When Ba<sub>2</sub>Sn<sub>8</sub>Bi in P-1, no. 2 is calculated with DFT (r2SCAN), the Bader volume averaged over Ba sites is 28.3 Å3, the Bader volume averaged over Sn sites is 32.0 Å3 and the Bader volume averaged over Bi sites is 34.4 Å3.
When Ba<sub>2</sub>NdMoO<sub>6</sub> in C2/m, no. 12 is calculated with r2SCAN+U (remark: 4f levels left out), the energy above the convex hull is 5 meV atom⁻¹, the mass per unit volume is 6.48 g/cm^3 and the total magnetic moment without the 4f contribution is 0.00 μB per formula unit.
We ran DFT (r2SCAN) on FeNi4Pt4 in I4/mmm and found that its formation energy per atom is -0.20 eV atom⁻¹.
We ran DFT (r2SCAN) on Mn<sub>6</sub>Ga<sub>5</sub>Al in Cmmm, no. 65 and found that its formation energy per atom is -0.25 eV atom⁻¹.
When Tl2SnClF5 in I4mm is calculated with r2SCAN+rVV10, the principal EFG component V<sub>zz</sub> at the Tl site is -7.36 ×10²¹ V/m², the EFG asymmetry (Tl) is 0.07, the principal EFG component V<sub>zz</sub> at the Sn site is -0.87 ×10²¹ V/m², the EFG asymmetry (Sn) is 0.00, the principal EFG component V<sub>zz</sub> at the Cl site is 13.4 ×10²¹ V/m² and the EFG asymmetry (Cl) is 0.00.
When Sr<sub>3</sub>Ca<sub>2</sub>Bi<sub>4</sub> in P2<sub>1</sub>/c, no. 14 is calculated with hybrid DFT (HSE06), the computed band gap is 0.32 eV.
We ran DFT (r2SCAN) on Tl<sub>2</sub>MnHf<sub>2</sub>S<sub>6</sub> in C2/m, no. 12 and found that its number of 3p electrons per sulfur atom in filled states is 4.7 and its sulfur 3p band centre (filled states only, valence band top at zero) is -2.77 eV.
When Ti<sub>6</sub>RuAl in C2/m, no. 12 is calculated with DFT (r2SCAN), the free-carrier plasma energy without interband screening is 2.50 eV, the minimum unscreened plasma energy over polarizations is 2.23 eV, the lowest bulk plasmon energy is 16.41 eV, the fraction of incident sunlight absorbed by an opaque specimen is 41 %, the VLT (10 nm film) is 18 % and the spectral extent of optical hyperbolicity is 0.00 eV.
We ran hybrid DFT (HSE06) on LiSmGe in P-62m, no. 189 (remark: 4f levels left out) and found that its computed band gap is 0.00 eV.
We ran DFT (r2SCAN) on Pr<sub>2</sub>Co<sub>3</sub>Ge<sub>5</sub> in Ibam, no. 72 and found that its number of 5d electrons per praseodymium atom in filled states is 2.4, its occupied Pr 5d band centre relative to E<sub>F</sub> is -2.81 eV, its number of 3d electrons per cobalt atom in filled states is 8.0, its occupied Co 3d band centre relative to E<sub>F</sub> is -1.58 eV, its number of 4s electrons per germanium atom in filled states is 1.4 and its occupied Ge 4s band centre relative to E<sub>F</sub> is -8.77 eV.
When KTi(SO4)2·H2O in P21/m is calculated with r2SCAN+U, the electron effective mass m* is 4.10 m_e.
When CrRh<sub>6</sub>Pt in P4/mmm, no. 123 is calculated with DFT (r2SCAN), the DOS at the Fermi level (SOC included) is 0.97 per eV per atom and the SOC-corrected cohesive energy is 5.12 eV atom⁻¹.
When Sc<sub>11</sub>Ag<sub>4</sub>Al<sub>9</sub> in Cmmm, no. 65 is calculated with DFT (r2SCAN), the Sc 3d partial density of states at the Fermi level per eV per Sc atom is 0.81, the Ag 4d partial density of states at the Fermi level per eV per Ag atom is 0.072 and the Al 3p partial density of states at the Fermi level per eV per Al atom is 0.23.
When Pb<sub>2</sub>CdS<sub>3</sub> in Imm2, no. 44 is calculated with r2SCAN shifted to the HSE06 gap + SOC, the computed absorption onset energy minus bandgap is 0.16 eV, the E<sub>onset</sub> (direct absorption, α = 10/μm) is 1.96 eV, the coefficient of direct absorption for 589 nm light is 16 per μm and the ideal solar conversion efficiency of a 0.5 micron thick PV cell without phonon-assisted absorption is 25.9 %.
When SnP3O9 in P312 is calculated with DFT (r2SCAN), the principal EFG component V<sub>zz</sub> at the P site is -6.79 ×10²¹ V/m² and the EFG asymmetry (P) is 0.85.
We ran DFT (r2SCAN) on Cs<sub>2</sub>Rb<sub>3</sub>OsO<sub>6</sub> in C2/m, no. 12 and found that its shortest Os–O bond length is 1.90 Å, its shortest Rb–O bond length is 2.70 Å and its shortest Cs–O bond length is 2.94 Å.
When Rh<sub>6</sub>Sn<sub>4</sub>B in P6<sub>3</sub>/mmc, no. 194 is calculated with DFT (r2SCAN), the rigidity modulus is 76.7 GPa, the Young's modulus E is 199 GPa, the Poisson's ratio is 0.30, the mass per unit volume is 9.76 g/cm^3, the B is 163 GPa and the elastic anisotropy (universal index) is 0.18.
When YRhSi in Pnma, no. 62 is calculated with DFT (r2SCAN), the rigidity modulus is 66.4 GPa, the Young's modulus E is 170 GPa, the Poisson's ratio is 0.28, the mass per unit volume is 6.77 g/cm^3, the B is 130 GPa and the elastic anisotropy (universal index) is 0.75.
We ran DFT (r2SCAN) on Ca<sub>2</sub>Zn<sub>3</sub>InAl<sub>4</sub> in P-4m2, no. 115 and found that its principal EFG component V<sub>zz</sub> at the Ca site is 1.29 ×10²¹ V/m², its EFG asymmetry (Ca) is 0.21, its absolute value of eQV_zz/h at the calcium nucleus is 1.27 MHz, its max. NQR freq. (Ca) is 0.272 MHz, its principal EFG component V<sub>zz</sub> at the In site is -6.91 ×10²¹ V/m² and its EFG asymmetry (In) is 0.00.
When IrSe<sub>2</sub>F in P3m1, no. 156 is calculated with r2SCAN+rVV10, the m<sub>e</sub>* (DOS) is 1.3 m_e, the effective density of states at the conduction band edge at 300 K is 3.7e+19 cm⁻³, the CB1–CB2 separation is 1.72 eV, the hole eff. mass is 1.4 m_e, the density-of-states mass m<sub>d</sub>* for holes is 5.1 m_e and the N<sub>V</sub> (300 K) is 2.9e+20 cm⁻³.
We ran DFT (r2SCAN) on Y<sub>4</sub>Al<sub>3</sub>Sn in Pmm2, no. 25 and found that its product of resistivity and electron mean free path along the least favourable axis is 60.7 ×10⁻¹⁶ Ω m² and its spin polarization of the current is 32 %.
When CsLiLa<sub>2</sub>Se<sub>4</sub> in Cmcm, no. 63 is calculated with r2SCAN+rVV10 shifted to the HSE06 gap, the refractive index along the a axis at 589 nm is 2.51, the b-axis refractive index at 589 nm is 2.45 and the n<sub>c</sub>(589 nm) is 2.49.
We ran DFT (r2SCAN) on ZrCo<sub>2</sub>Cu in P4/mmm, no. 123 (remark: metallic, and in good metals electrons carry most of the heat) and found that its B/G is 1.92, its P-wave velocity V<sub>P</sub> is 5.75 km s⁻¹, its shear-wave speed c<sub>s</sub> is 3.19 km s⁻¹, its Debye sound velocity v<sub>D</sub> is 3.55 km s⁻¹, its Debye characteristic temperature is 449 K and its minimum phonon thermal conductivity is 1.2 W/mK.
We ran DFT (r2SCAN) on ZnCr2O7 in P21 and found that its stiffness coefficient c<sub>46</sub> is -1.3 GPa.
When CsMgGaF<sub>6</sub> in Imma, no. 74 is calculated with hybrid DFT (HSE06), the computed minimum direct band gap is 8.30 eV and the computed band gap with SOC is 8.18 eV.
We ran hybrid DFT (HSE06) on BiAl(BO3)2 in No. 5 and found that its computed band gap is 5.55 eV.
When YPt<sub>2</sub>In<sub>3</sub> in P6/mmm, no. 191 is calculated with DFT (r2SCAN), the shortest Pt–In bond length is 2.77 Å and the shortest Y–Pt bond length is 3.32 Å.
We ran DFT (r2SCAN) on Ag<sub>7</sub>Au<sub>3</sub>Sn in P3m1, no. 156 and found that its principal EFG component V<sub>zz</sub> at the Sn site is 4.31 ×10²¹ V/m² and its EFG asymmetry (Sn) is 0.00.
We ran r2SCAN + SOC on Co<sub>2</sub>Pd in I4/mmm, no. 139 and found that its orbital moment of Co for c-axis magnetisation is 0.074 μ_B, its orbital moment of Pd for c-axis magnetisation is 0.024 μ_B, its orbital moment μ<sub>L</sub> of Co for spins parallel to the a axis is 0.070 μ_B and its orbital moment μ<sub>L</sub> of Pd for spins parallel to the a axis is 0.029 μ_B.
We ran r2SCAN+rVV10 on C<sub>2</sub>H<sub>6</sub>Cd in P2<sub>1</sub>/c, no. 14 and found that its number of 4d electrons per cadmium atom in filled states is 9.9, its cadmium 4d band centre (filled states only, valence band top at zero) is -7.04 eV, its number of 2p electrons per carbon atom in filled states is 3.8, its carbon 2p band centre (filled states only, valence band top at zero) is -3.21 eV, its number of 1s electrons per hydrogen atom in filled states is 0.7 and its hydrogen 1s band centre (filled states only, valence band top at zero) is -5.62 eV.
We ran r2SCAN+rVV10 on the 121Sb Mössbauer spectrum of KEu<sub>2</sub>Cd<sub>2</sub>Sb<sub>3</sub> in Pnma, no. 62 and found that its average Mössbauer isomer shift (IS) referenced to InSb is 0.96 mm/s.
We ran r2SCAN+rVV10 on K<sub>2</sub>LaNpTe<sub>4</sub> in P2/m, no. 10 and found that its V/N is 37.6 Å^3/atom.